Computed values

- Hf3ZrZnGa11 [P4mm]: r2SCAN meta-GGA mean imaginary part of the interband dielectric function from 800 to 2500 nm 28
- Ir₂TbB₂ [Fddd]: r2SCAN meta-GGA mean imaginary part of the interband dielectric function from 800 to 2500 nm 18
- RhNi₃Si₂ [Pmc2₁]: r2SCAN meta-GGA mean imaginary part of the interband dielectric function from 800 to 2500 nm 32
- NiSrGe₃ [I4mm]: r2SCAN meta-GGA mean imaginary part of the interband dielectric function from 800 to 2500 nm 31
- BeAu₃Sr [P4/nmm]: r2SCAN meta-GGA mean imaginary part of the interband dielectric function from 800 to 2500 nm 21
- CaRhGaGe2 [I-4m2]: r2SCAN meta-GGA mean imaginary part of the interband dielectric function from 800 to 2500 nm 28
- HfAu2Zn [P63/mmc]: r2SCAN meta-GGA mean imaginary part of the interband dielectric function from 800 to 2500 nm 25
- ZnYCa₂ [P4mm]: r2SCAN meta-GGA mean imaginary part of the interband dielectric function from 800 to 2500 nm 42
- Pd4Pt5Cu2 [C2/m]: r2SCAN meta-GGA mean imaginary part of the interband dielectric function from 800 to 2500 nm 87
- Al₃Pd₂NiHf₃ [P-62m]: r2SCAN meta-GGA mean imaginary part of the interband dielectric function from 800 to 2500 nm 31
- OsMo₂Ti₈ [C2/m]: r2SCAN meta-GGA mean imaginary part of the interband dielectric function from 800 to 2500 nm 50
- Zr4C2S [R-3m]: r2SCAN meta-GGA mean imaginary part of the interband dielectric function from 800 to 2500 nm 31
- half-Heusler PtMgSb [F-43m]: r2SCAN meta-GGA mean imaginary part of the interband dielectric function from 800 to 2500 nm 9.5
- V2MoRh [P4/mmm]: r2SCAN meta-GGA mean imaginary part of the interband dielectric function from 800 to 2500 nm 67
- MgLaSi [C2/m]: r2SCAN meta-GGA mean imaginary part of the interband dielectric function from 800 to 2500 nm 27
- Zr5AlSn3 [P63/mcm]: r2SCAN meta-GGA mean imaginary part of the interband dielectric function from 800 to 2500 nm 27
- Pt₄Pd₄Ta [I4/mmm]: r2SCAN meta-GGA mean imaginary part of the interband dielectric function from 800 to 2500 nm 45
- Al₄ZnBa₂Ge₃ [P-4m2]: r2SCAN meta-GGA mean imaginary part of the interband dielectric function from 800 to 2500 nm 30
- Rh₆ScSiAs₃ [P-6m2]: r2SCAN meta-GGA mean imaginary part of the interband dielectric function from 800 to 2500 nm 28
- TiSnSe [P4/nmm]: r2SCAN meta-GGA mean imaginary part of the interband dielectric function from 800 to 2500 nm 15
- Pb₄Th₅ [P6₃/mcm]: r2SCAN meta-GGA mean imaginary part of the interband dielectric function from 800 to 2500 nm 37
- Nb6Mn5Ru [Immm]: r2SCAN meta-GGA mean imaginary part of the interband dielectric function from 800 to 2500 nm 22
- La3Rh2Zn2Si4 [Immm]: r2SCAN meta-GGA mean imaginary part of the interband dielectric function from 800 to 2500 nm 27
- Ga₂MgSrSi [Imm2]: r2SCAN meta-GGA mean imaginary part of the interband dielectric function from 800 to 2500 nm 23